According to r2SCAN, TiPd2Au6 (C2/m) has an average Bader volume of Ti of 9.7 Å^3, an average Bader volume of Pd of 16.0 Å^3 and an average Bader volume of Au of 18.0 Å^3. At the r2SCAN level, Nb2Ru3Pd3 (Pmmm) shows an average Bader volume of Nb of 12.3 Å^3, an average Bader volume of Ru of 15.7 Å^3 and an average Bader volume of Pd of 15.6 Å^3. According to r2SCAN, TcO2 (P21/c) has an average Bader volume of Tc of 10.3 Å^3 and an average Bader volume of O of 11.1 Å^3. At the r2SCAN level, Zr8C3Sb2N3 (P-3m1) shows an average Bader volume of Zr of 12.8 Å^3, an average Bader volume of C of 14.7 Å^3, an average Bader volume of Sb of 27.5 Å^3 and an average Bader volume of N of 13.1 Å^3. At the r2SCAN+rVV10 level, CaAl2I8 (C2/m) shows an average Bader volume of Ca of 14.6 Å^3, an average Bader volume of Al of 6.8 Å^3 and an average Bader volume of I of 53.2 Å^3. At the r2SCAN+rVV10 level, C22H18 (P-1) shows an average Bader volume of C of 9.6 Å^3 and an average Bader volume of H of 6.4 Å^3. At the r2SCAN level, Fe2RhPd5 (Pbam) shows an average Bader volume of Fe of 10.7 Å^3, an average Bader volume of Rh of 15.5 Å^3 and an average Bader volume of Pd of 15.5 Å^3. According to r2SCAN+rVV10, WMo3Te2Se2S4 (P3m1) has an average Bader volume of W of 13.4 Å^3, an average Bader volume of Mo of 13.9 Å^3, an average Bader volume of Te of 26.9 Å^3, an average Bader volume of Se of 23.8 Å^3 and an average Bader volume of S of 22.1 Å^3. According to r2SCAN, PtGeTe (Pca21) has an average Bader volume of Pt of 21.6 Å^3, an average Bader volume of Ge of 16.1 Å^3 and an average Bader volume of Te of 24.9 Å^3. At the r2SCAN+rVV10 level, Tl2Np2PuS6 (C2/m) shows an average Bader volume of Tl of 32.0 Å^3, an average Bader volume of Np of 20.4 Å^3, an average Bader volume of Pu of 19.8 Å^3 and an average Bader volume of S of 30.5 Å^3. According to r2SCAN, Au7Zn2Ga2 (C2/m) has an average Bader volume of Au of 20.0 Å^3, an average Bader volume of Zn of 12.5 Å^3 and an average Bader volume of Ga of 15.5 Å^3. At the r2SCAN level, Ca3Pt2Ga2 (Pbcm) shows an average Bader volume of Ca of 14.6 Å^3, an average Bader volume of Pt of 31.0 Å^3 and an average Bader volume of Ga of 25.2 Å^3. At the r2SCAN level, Li4NiCuGa2 (P-4m2) shows an average Bader volume of Li of 3.3 Å^3, an average Bader volume of Ni of 20.8 Å^3, an average Bader volume of Cu of 21.5 Å^3 and an average Bader volume of Ga of 23.4 Å^3. At the r2SCAN level, orthorhombic Ag8SnSe6 shows an average Bader volume of Ag of 20.7 Å^3, an average Bader volume of Sn of 19.5 Å^3 and an average Bader volume of Se of 27.2 Å^3. According to r2SCAN, Ti2NbAlC (P4/mmm) has an average Bader volume of Ti of 11.2 Å^3, an average Bader volume of Nb of 17.8 Å^3, an average Bader volume of Al of 21.4 Å^3 and an average Bader volume of C of 12.7 Å^3. At the r2SCAN level, NdPt3B (P4mm) shows an average Bader volume of Nd of 16.7 Å^3, an average Bader volume of Pt of 19.5 Å^3 and an average Bader volume of B of 6.9 Å^3. According to r2SCAN, Cs2Li3GaS4 (Ibam) has an average Bader volume of Cs of 36.2 Å^3, an average Bader volume of Li of 3.6 Å^3, an average Bader volume of Ga of 12.4 Å^3 and an average Bader volume of S of 35.6 Å^3. At the r2SCAN+rVV10 level, MgSb2S4 (C2/m) shows an average Bader volume of Mg of 5.6 Å^3, an average Bader volume of Sb of 24.0 Å^3 and an average Bader volume of S of 29.5 Å^3. According to r2SCAN+U, Pb2CoNpO8 (Cmmm) has an average Bader volume of Pb of 13.9 Å^3, an average Bader volume of Co of 9.8 Å^3, an average Bader volume of Np of 14.0 Å^3 and an average Bader volume of O of 13.8 Å^3. At the r2SCAN level, La3Rh2Al4 (C2/m) shows an average Bader volume of La of 24.2 Å^3, an average Bader volume of Rh of 29.9 Å^3 and an average Bader volume of Al of 18.4 Å^3. At the r2SCAN level, Pd2Te2Se (P21/m) shows an average Bader volume of Pd of 17.5 Å^3, an average Bader volume of Te of 27.7 Å^3 and an average Bader volume of Se of 23.9 Å^3. At the r2SCAN level, Ag2SbO4 (P4122) shows an average Bader volume of Ag of 18.6 Å^3, an average Bader volume of Sb of 9.2 Å^3 and an average Bader volume of O of 13.0 Å^3. At the r2SCAN+rVV10 level, LuHCl (R-3m) shows an average Bader volume of Lu of 14.7 Å^3, an average Bader volume of H of 8.2 Å^3 and an average Bader volume of Cl of 27.5 Å^3. According to r2SCAN, Ca3Ga3N5 (P-1) has an average Bader volume of Ca of 12.8 Å^3, an average Bader volume of Ga of 9.8 Å^3 and an average Bader volume of N of 16.8 Å^3. At the r2SCAN+rVV10 level, C14H16CuF6N8O6S2 (P-1) shows an average Bader volume of F of 14.8 Å^3. According to r2SCAN, FeNi3Pt2 (Fmmm) has an average Bader volume of Fe of 9.8 Å^3, an average Bader volume of Ni of 10.5 Å^3 and an average Bader volume of Pt of 17.1 Å^3. At the r2SCAN+U level, NaV2O5 (Pmn21) shows an average Bader volume of Na of 8.4 Å^3, an average Bader volume of V of 7.3 Å^3 and an average Bader volume of O of 14.9 Å^3. According to r2SCAN+rVV10, RaEuAgS3 (C2/m) has an average Bader volume of Ag of 21.1 Å^3, an average Bader volume of Ra of 29.7 Å^3, an average Bader volume of Eu of 18.1 Å^3 and an average Bader volume of S of 28.9 Å^3. At the r2SCAN level, KGa3 (I-4m2) shows an average Bader volume of K of 22.1 Å^3 and an average Bader volume of Ga of 24.4 Å^3. According to r2SCAN, Sr2MgIrO6 (I4/m) has an average Bader volume of Sr of 15.7 Å^3, an average Bader volume of Mg of 4.4 Å^3, an average Bader volume of Ir of 10.1 Å^3 and an average Bader volume of O of 12.7 Å^3. According to r2SCAN+rVV10, GeTaTe6 (C2/m) has an average Bader volume of Ge of 18.3 Å^3, an average Bader volume of Ta of 15.1 Å^3 and an average Bader volume of Te of 33.4 Å^3. At the r2SCAN+rVV10 level, C18H10Br2Cl4N2 (P21/c) shows an average Bader volume of C of 9.8 Å^3, an average Bader volume of H of 5.6 Å^3, an average Bader volume of N of 13.4 Å^3, an average Bader volume of Br of 37.3 Å^3 and an average Bader volume of Cl of 29.1 Å^3.